DFT results

At the PBE0-D3(BJ)//ωB97X-D3(BJ) level, the gas-phase dissociative ionization e⁻ + SnF4(NMe3) → SnF4 + NMe3⁺ + 2 e⁻ (remark: not checked against measurements) shows a thermodynamic threshold (T = 0 K) of 8.98 eV. At the r²SCAN+rVV10 level, bis(ethylcyclopentadienyl)ruthenium adsorbed on a full inhibitor layer of acetic acid (bound by AcOH + OH* → C2H3O2* + H2O; 4.5 per nm²) on hydroxylated m-ZrO2(-111) with 4.5 bridging OH/nm² (1.33 nm² supercell) (remark: not checked against measurements) shows an adsorption energy of the intact molecule, negative when bound of -0.97 eV. At the transition-state theory on rev-vdW-DF2//r²SCAN+rVV10 level, the reaction O-[C5H13O2Si]* + Hf(MeCp)2Me(OMe) → O-Hf(MeCp)2(OMe)* + [C5H13O2Si]Me (Hf(MeCp)2Me(OMe) = methoxo(methyl)bis(methylcyclopentadienyl)hafnium) at a full inhibitor layer of trimethoxy(propyl)silane (bound by Si(nPr)(OMe)3 + H* → SiC5H13O2* + CH4O; 2.8 per nm²), less one molecule per cell, on amorphous SiO2 with 4.1 OH per nm² (1.45 nm² cell, gas at 10 Pa) (remark: not checked against measurements; a spectator ligand has slipped on or left its metal; an unconfirmed saddle; one patch of a glass that a learned potential made; the slab has a lower form; with estimated vibrations) shows a log10 of the first-order rate constant for reaction of the adsorbed species, in s⁻¹, at 250 °C of -11.4. According to optB88-vdW//rev-vdW-DF2, the surface step MoBr4* + H* ⟶ MoBr3* + HBr* on Mo3Si(110) terminated by Si (remark: the same calculation in rev-vdW-DF2 missed its lab check; probably too high; only an estimate, as no saddle converged) has a barrier height from the separately adsorbed reactants of 1.16 eV. At the ωB97M-V//PBE0-D3(BJ) level, the gas-phase reaction B(SiMe3)3 → B(SiMe3)2 + SiMe3 (remark: not checked against measurements) shows a DH_298 (bond dissociation enthalpy) of 355.7 kJ/mol, a Gibbs free energy of reaction at 298 K and 1 bar of 292 kJ/mol, a Gibbs free energy of reaction at 500 K and 1 bar of 247 kJ/mol and a Gibbs free energy of reaction at 700 K and 1 bar of 203 kJ/mol. At the TASK on r²SCAN geometries level, rhombohedral InGaZnO4 (R3m) with W substituting for 25% of the In (3.1×10²¹ dopants per cm³) (Ga/Zn layer-ordered crystal, periodic neutral dopants, pristine r2SCAN cell, no SOC) (remark: not checked against measurements; dopant states pin the Fermi level, so the carrier count is an estimate) shows a calculated mean energy of the majority-spin W d level in the gap (above the valence band edge) of 2.92 eV, a calculated bottom of the majority-spin W d level in the gap (above the valence band edge) of 2.50 eV, a calculated top of the majority-spin W d level in the gap (above the valence band edge) of 3.19 eV, a filling of the majority-spin W d level in the gap of 99 % and a share on W of the majority-spin W d level in the gap of 79 %. At the HSE06 hybrid DFT level, H-decorated O vacancy near the interface of amorphous SiO2 on amorphous InGaZnO4 (1.3 Å deep in a-InGaZnO4, measured from interface 1) (remark: one site in one model; the passivant doesn't stay bonded at the defect; this method missed its lab check) shows an isotropic 69Ga hyperfine splitting constant of the atom bearing the most spin density, in the +2 charge state of 1994.3 MHz. At the a collision-limit estimate on CCSD(T)//PBE0-D3(BJ) level, the gas-phase reaction Zn(Me-amd)2 → Zn(Me-amd) + Me-amd (Me-amd: N,N'-dimethylacetamidinato) (remark: not checked against measurements; the program warned about an electronic state) shows a log10 of the upper limit to the high-pressure-limit rate constant (s⁻¹) at 200 °C of -23.8, a log10 of the upper limit to the high-pressure-limit rate constant (s⁻¹) at 300 °C of -16.1 and a log10 of the upper limit to the high-pressure-limit rate constant (s⁻¹) at 400 °C of -10.7. At the RPBE//rev-vdW-DF2 level, the reaction RhCl(CO)* → RhCl* + CO* on Si-terminated MnP-type RhSi(011) (axes b < a < c) (remark: the barrier may be far too high, as the path may not begin at the reactant's lowest pose) shows a forward barrier E_a,fwd, referenced to the adsorbed reactant of 0.83 eV. According to TASK, Ti2SnC MAX phase (space group P63/mmc, no. 194) (remark: not checked against measurements) has a product of bulk resistivity and electron mean free path for current along a, with constant mean free path of 10.5 ×10⁻¹⁶ Ω m², a ρ₀λ product along c (constant mean free path approximation) of 27.0 ×10⁻¹⁶ Ω m² and a directionally averaged resistivity–mean free path product, constant-λ approximation of 13.2 ×10⁻¹⁶ Ω m². At the vdW-DF2 level, SiHMe3 adsorbed on bare CoSi2(111), ending in a Si-Co-Si trilayer (coverage 0.91 per nm², reacted: split into SiC3H9 (on Co) and H (on Co and Si), 1 Si-H bond opened) (remark: not checked against measurements; other products may be lower) shows a reactive adsorption energy relative to the gas-phase molecule (negative = exothermic) of -0.39 eV. According to transition-state theory on optB88-vdW//r²SCAN+rVV10, the reaction Mo(NtBu)2(NMe2)2 → Mo(NtBu)2(NMe2)* + NMe2* (Mo(NtBu)2(NMe2)2 = bis(tert-butylimido)bis(dimethylamido)molybdenum) on clean (001) surface of C54-type TiSi2 (1.57 nm² periodic slab, gas held at 10 Pa) (remark: r2SCAN+rVV10 missed its lab check on sticking probabilities; an upper limit; includes a rearrangement of the surface; no saddle was found; other bonds change too; the adsorbed molecule has a nearly broken bond; the slab has a lower form) has a log₁₀ of the net reaction rate per surface site (s⁻¹) at 150 °C, side reactions ignored of 4.2, a log₁₀ of the net reaction rate per surface site (s⁻¹) at 250 °C, side reactions ignored of 4.1, a log₁₀ of the net reaction rate per surface site (s⁻¹) at 350 °C, side reactions ignored of 4.1 and a log₁₀ of the net reaction rate per surface site (s⁻¹) at 450 °C, side reactions ignored of 4.0. According to PBE0-D3(BJ) on r²SCAN+rVV10 geometries, the reaction B-C + H2 → B-H + H-C of one molecule with one B-C bond in amorphous SiBCN with 8% H (modelled as Si28B24N54C8H10) (at one 1.64 Å bond picked for a low transition state, with the attacked B bonded to 1 N and 2 C, and the leaving C to 2 B and 2 Si at angles of 91°, 117° and 121° to the bond) (remark: barely checked against measurements; the glass is a bond-switching model; other bonds change too; this glass's gap and easiest reactions may be those of defects; probably about 0.2 eV too low, to judge by coupled cluster on molecules) has an E(TS) − E(free molecule) − E(empty glass) of 0.47 eV and a transition-state energy above the molecule's lowest state beside the bond of 0.65 eV. According to r²SCAN ΔSCF on r²SCAN+rVV10 geometries, a C atom (bonded to 2 O and C, and to O of the surface) of intact adsorbed acetic acid on hydroxylated wurtzite ZnO(0001), with 5.6 bridging OH per nm² (coverage 0.92 per nm²) (remark: the slab has an unscreened polarization field; the slab's own field lowers the top's lines by roughly 0.2 eV against the substrate's; at best metastable, as a reacted form is lower; a bond of the surface opens) has a C 1s binding energy (referenced to the vacuum level of the adsorbate-free surface, calibrated to one measured line) of 291.98 eV. At the RPBE//rev-vdW-DF2 level, CHCHCH* → CHCHC* + H* on N/Ti-terminated TiN(100) (remark: not checked against measurements) shows a reaction energy E_rxn, non-interacting separate adsorbates of 0.98 eV. At the PBE0-D3(BJ)//ωB97X-D3(BJ) level, the gas-phase ion-pair formation e⁻ + HfF2 → HfF⁺ + F⁻ + e⁻ (remark: not checked against measurements; the spin-orbit correction may lower a closed shell slightly too much) shows a thermodynamic threshold (T = 0 K) of 10.48 eV.